Calculated properties

Formula, Space group, Method, Remark, Formation energy per atom [eV/atom]
Hf2VIrO8, Cmm2, r2SCAN meta-GGA, -, -2.70
Pb5SSe4, R3m, r2SCAN meta-GGA, -, -0.49
Hf2N2Te, Immm, WC, doubtful: it includes the strain energy of another functional's geometry, -1.46
Mg2YBiO6, R3, DFT (PBEsol), -, -2.34
LaZn2AlGe, Imm2, PBEsol+D3(BJ), -, -0.51
HfZrSe2Te2, P-3m1, rVV10, -, -1.04
SnSTe, R-3m, rVV10, -, -0.21
Ga3AlN2P2, P3m1, HSE06 hybrid DFT, doubtful: it includes the strain energy of another functional's geometry, -0.33